{"formula": "AsK3Na6P2", "sg": "Immm", "xc": "HSE06", "remark": "doubtful: it includes the strain energy of another functional's geometry", "mixing enthalpy with respect to Fm-3m KNa2P and Fm-3m KNa2As [meV/atom]": 1.328}